Calculated properties

Bi₈Te₃ [No. 166] was studied in DFT-r2SCAN, where its LSPR quality factor −ε′/ε″ (λ = 633 nm) equals 0.22, its optical reflectance for 633 nm light equals 72 % and its luminous transmittance in daylight (10 nm film) equals 8 %. Within r2SCAN+rVV10, ScHCl [No. 166] is found to have a LSPR quality factor −ε′/ε″ (λ = 633 nm) of 0.00 and an optical reflectance for 633 nm light of 34 %. Within r2SCAN+rVV10, zinc-blende mercury telluride is found to have a LSPR quality factor −ε′/ε″ (λ = 633 nm) of 0.00, an optical reflectance for 633 nm light of 42 %, a luminous transmittance in daylight (10 nm film) of 36 % and a polarised reflectance contrast ΔR at 633 nm of 0 points. Within r2SCAN+D4, Zr₃Te₂ [No. 139] is found to have a LSPR quality factor −ε′/ε″ (λ = 633 nm) of 0.00, an optical reflectance for 633 nm light of 35 % and a fraction of incident solar radiation absorbed by a flat surface of 59 %. Within DFT-r2SCAN, Au2SbP2 [C2/m] is found to have a LSPR quality factor −ε′/ε″ (λ = 633 nm) of 0.00, an optical reflectance for 633 nm light of 53 %, a luminous transmittance in daylight (10 nm film) of 23 %, a polarised reflectance contrast ΔR at 633 nm of 2 points, an average interband ε_2 from 800 to 2500 nm of 20.8 and a mean absorption cross section per unit volume of a small sphere in water at wavelengths from 700 to 1350 nm of 3.0 μm² per μm³. Within DFT-r2SCAN, ZrRhP [Pnma] is found to have a LSPR quality factor −ε′/ε″ (λ = 633 nm) of 0.00, an optical reflectance for 633 nm light of 56 %, a luminous transmittance in daylight (10 nm film) of 20 %, a polarised reflectance contrast ΔR at 633 nm of 4 points, an average interband ε_2 from 800 to 2500 nm of 25.3 and a mean absorption cross section per unit volume of a small sphere in water at wavelengths from 700 to 1350 nm of 2.7 μm² per μm³. YHCl [No. 166] was studied in DFT-r2SCAN, where its LSPR quality factor −ε′/ε″ (λ = 633 nm) equals 0.00, its optical reflectance for 633 nm light equals 31 % and its luminous transmittance in daylight (10 nm film) equals 50 %. Within r2SCAN+D4, HfGeTe [P4/nmm] is found to have a LSPR quality factor −ε′/ε″ (λ = 633 nm) of 0.00, an optical reflectance for 633 nm light of 43 %, a fraction of incident solar radiation absorbed by a flat surface of 51 % and a luminous transmittance in daylight (10 nm film) of 27 %. Within r2SCAN+rVV10, ScHfTe₄I [No. 25] is found to have a LSPR quality factor −ε′/ε″ (λ = 633 nm) of 0.00 and an optical reflectance for 633 nm light of 32 %. tin telluride [No. 62] was studied in DFT-r2SCAN, where its LSPR quality factor −ε′/ε″ (λ = 633 nm) equals 0.00, its optical reflectance for 633 nm light equals 65 % and its luminous transmittance in daylight (10 nm film) equals 9 %. Within r2SCAN+rVV10, YGaBr [No. 164] is found to have a LSPR quality factor −ε′/ε″ (λ = 633 nm) of 0.00, an optical reflectance for 633 nm light of 50 %, a luminous transmittance in daylight (10 nm film) of 34 % and a polarised reflectance contrast ΔR at 633 nm of 25 points. beta-silver telluride was studied in r2SCAN+rVV10, where its LSPR quality factor −ε′/ε″ (λ = 633 nm) equals 0.00, its optical reflectance for 633 nm light equals 43 %, its luminous transmittance in daylight (10 nm film) equals 28 %, its polarised reflectance contrast ΔR at 633 nm equals 4 points, its average interband ε_2 from 800 to 2500 nm equals 4.7 and its mean absorption cross section per unit volume of a small sphere in water at wavelengths from 700 to 1350 nm equals 1.8 μm² per μm³.